Computed values

r2SCAN gives rhombohedral LaPdCuGa in R3m, no. 160 an unscreened plasma energy of the conduction electrons of 4.89 eV, a smallest eigenvalue of the unscreened plasma frequency tensor of 2.77 eV, a lowest plasmon energy of 12.33 eV, a LSPR quality factor −ε′/ε″ (λ = 633 nm) of 0.53, a fraction of incident sunlight absorbed by an opaque specimen of 38 % and a T_vis of a 10 nm film of 41 %.

r2SCAN gives TiPd8Sb2 in Immm a formation energy from the elements of -0.49 eV per atom.

HSE06 gives ThCmO4 in I41/amd a calculated band gap of 1.33 eV.

r2SCAN gives MnPdAu2 in P4/mmm an average atomic basin volume of manganese from Bader analysis of 10.9 Å3, an average atomic basin volume of palladium from Bader analysis of 15.9 Å3 and an average atomic basin volume of gold from Bader analysis of 19.3 Å3.

r2SCAN predicts that hexagonal Y3Pd5 in P-62m, no. 189 has an imaginary part of the dielectric constant due to interband transitions at 0.5 eV of 79, an imaginary part of the dielectric constant due to interband transitions at 0.75 eV of 39, an imaginary part of the dielectric constant due to interband transitions at 1 eV of 35, an imaginary part of the dielectric constant due to interband transitions at 1.25 eV of 20, an imaginary part of the dielectric constant due to interband transitions at 1.5 eV of 17 and an imaginary part of the dielectric constant due to interband transitions at 2 eV of 16.

r2SCAN+rVV10 predicts that monoclinic LiHgAsCl6 in C2, no. 5 has a volume of 24.5 A^3/atom.

r2SCAN predicts that monoclinic Ti2NbCu2Zn2 in C2/m, no. 12 has a total magnetic moment per atom of 0.00 μB per atom.

r2SCAN predicts that tetragonal Cu2Au3Ge in P4/mmm, no. 123 has a 3d-projected electron count per Cu site in the occupied bands of 9.8, an occupied Cu 3d band center relative to the Fermi level of -2.52 eV, a 5d-projected electron count per Au site in the occupied bands of 9.7, an occupied Au 5d band center relative to the Fermi level of -4.75 eV, a 4s-projected electron count per Ge site in the occupied bands of 1.8 and an occupied Ge 4s band center relative to the Fermi level of -7.68 eV.